First-principles data

[r²SCAN] SrMg₂Sb₂O₈ (space group R-3, rhombohedral): mean electron effective mass = 0.38 electron masses
[r²SCAN] Mg₃SnSeTe₃ (space group R3m, rhombohedral): calculated band gap = 0.55 eV